Calculated properties

DD-PBE0 on HSE06 geometries run on wurtzite AlN (P63mc), Ca on Al's site next to Si on Al's site, charge +1, spin 1/2, about C1 symmetry, nucleus: Al with 4 N at 1.86 to 1.90 Å, 1.9 Å from the atom with the most spin, the higher in isotropic coupling's size of 2 such finished: e²qQ/h of ²⁷Al = 6.20 MHz, spin-up minus spin-down electron count in the atom's Voronoi cell = -0.005 electrons
PBEsol on HSE06 geometries run on sapphire (alumina), (N_O–Mg_Al) defect complex, charge -1, spin 1/2, about C1 symmetry, nucleus: Al with 1 N at 1.86 Å and 5 O at 1.86 to 2.01 Å, 1.86 Å from the atom with the most spin finished: e²qQ/h of ²⁷Al = -9.16 MHz, spin-up minus spin-down electron count in the atom's Voronoi cell = 0.001 electrons